DFT results

r2SCAN run on HfTiNiSi₃ (Amm2, no. 38) (remark: doubtful: it includes the strain energy of another functional's geometry) finished: formation energy = -0.49 eV per atom
PBEsol run on K3FeO2 (P41212) finished: largest spin moment on one atom = 2.498 μB
PBEsol run on In₃GaSc₂P₆ (C222, no. 21) finished: formation energy = -0.43 eV per atom
HSEsol run on Ag4Si (P-421c) finished: density of states within about 0.2 eV of the Fermi level = 0.066 states/eV per atom
r2SCAN run on AuBi₂Te (R3̄m, no. 166), (112̄0) surface, 6.3 Å slab finished: calculated band gap = 0.00 eV
PBEsol run on MnF₂ (manganese(II) fluoride) (Pbcn, no. 60), Co-for-Mn substitution, 1/8 substitution finished: net spin moment of the cell = 2 μB, largest spin moment on one atom = 4.271 μB
r2SCAN-L run on BaAg₂GaGe (P4/nmm, no. 129) (remark: doubtful: it includes the strain energy of another functional's geometry) finished: formation energy = -0.30 eV per atom
HISS run on Zr₃Ta₃SiGe₂ (P6̄, no. 174) finished: volume = 18.1 Å³ per atom
r2SCAN+rVV10 run on CoSe (P-3m1), neutral Se vacancy, 36-atom cell, Co-rich (remark: doubtful: the cells may be in different spin or electronic states, so their differences needn't come from the stated change) finished: formation energy = 1.48 eV
SOGGA11 run on L12 Pt₃In finished: density of states within about 0.4 eV of the Fermi level = 0.701 states/eV per atom
HSE06 run on ScZrGa4 (Imm2), (010) surface, 6.6 Å film finished: calculated band gap = 0.00 eV
r2SCAN+D3(BJ)-ATM run on Rb₃PoH (R3̄m, no. 166), neutral Rb self-interstitial, periodic cell with 35 atoms (remark: doubtful: the moment doesn't fit the electron count, so bands are partly filled on this k-mesh) finished: net spin moment of the cell = 0.750 μB, largest spin moment on one atom = 0.101 μB
HISS run on Sc₂Co₃Si (P6₃/mmc, no. 194), (101̄0) surface, 12.9 Å slab finished: density of states within about 0.2 eV of the Fermi level = 0.519 states/eV per atom
r2SCAN+D3(BJ) run on Sn3S2Se4 (P-3m1) finished: lattice constant a = 3.771 Å, lattice constant c = 18.40 Å
r2SCAN run on HfNb2Ge (Cmcm), (001) surface, 8.1 Å film finished: surface energy = 2.31 J/m²
PBEsol run on CrRu₂ (P6₃/mmc, no. 194), (101̄0) surface, 10.7 Å slab finished: magnetic moment = 0.16 μB per atom
PBEsol run on CaIr2Sn2 (P4/nmm), (110) surface, 6.5 Å film finished: density of states within about 0.2 eV of the Fermi level = 0.571 states/eV per atom
PBEsol+D3 run on CuGa2AsSe2 (Cmc21), (010) surface, 10.3 Å film finished: ionization energy = 4.94 eV
HSE06 run on YZrGe, (100)-oriented slab, ~8 Å thick, indexed on the ordered crystal's axes finished: calculated band gap = 0.00 eV
HSE06 run on Ag₂In₂SeTe₃ (C2, no. 5), I-for-Te substitution (site 1 of 2), I doping level: 16.7% finished: calculated widest gap near the Fermi level = 0.747 eV, calculated gap between filled and empty levels = 0.000 eV
HSE06 run on WAlO₄ (C2/m, no. 12), Re-for-Al substitution, 1/8 substitution (remark: doubtful: the cells may differ in a second way, such as a distortion that only some of them made, so their differences needn't come from the stated change) finished: calculated widest gap near the Fermi level = 1.399 eV, calculated gap between filled and empty levels = 0.000 eV
PBEsol run on Sn2Ge3 (C2/c), In substituting for Sn (next to 4 Ge), 1 in 12 finished: density of states within about 0.4 eV of the Fermi level = 0.172 states/eV per atom
r2SCAN run on HfZr₂Pd₄As₄ (P1, no. 1), neutral As vacancy (site 2 of 4), 33-atom supercell, referenced to the pure elements finished: formation energy = 3.26 eV
GAM run on Ti₃TaN (Pm3̄m, no. 221) finished: density of states within about 0.4 eV of the Fermi level = 0.661 states/eV per atom
HSE06 run on HfTi₃Cr₃N₇ (R3m, no. 160), Pb-for-Ti substitution (site 1 of 3), Pb doping level: 16.7% finished: net spin moment of the cell = 12.94 μB, largest spin moment on one atom = 2.542 μB
HSE06+D3 run on Y₂O₂BrI (P4mm, no. 99), freestanding sheet, 1 monolayer finished: cleavage energy = 0.19 J/m²
PET-OMat-S (machine-learned potential) run on Fe₂PtNi (I4/mmm, no. 139) finished: shear modulus (Hill average) = 87.57 GPa, Young's modulus (Hill average) = 225.3 GPa, elastic constant C11 = 222.5 GPa, elastic constant C12 = 137.3 GPa, elastic constant C13 = 140.9 GPa, elastic constant C33 = 322.8 GPa
EAM (force field) run on Fe₃Co₂Ni₅ (P2/m, no. 10) finished: elastic Debye temperature = 402.0 K
HSE06 run on Sc₆Te₃SeS₂ (C2/m, no. 12), neutral Te vacancy (site 1 of 2), periodic cell with 36 atoms finished: density of states within about 0.4 eV of the Fermi level = 0.381 states/eV per atom
PBEsol+SOC run on cotunnite hafnium oxide, W-for-Hf substitution, 1/8 substitution finished: net spin moment of the cell = 1.965 μB, largest spin moment on one atom = 1.358 μB, largest orbital moment on one atom, in size = 0.212 μB
HSE06 run on LaBi₂Sb₂ (Cmcm, no. 63), (100) surface, 4.5 Å slab finished: work function = 3.58 eV
PET-OMat-S (machine-learned potential) run on VCo₂Si₃ (R3m, no. 160), (112̄0) surface, 3.7 Å slab finished: surface energy = 1.98 J/m²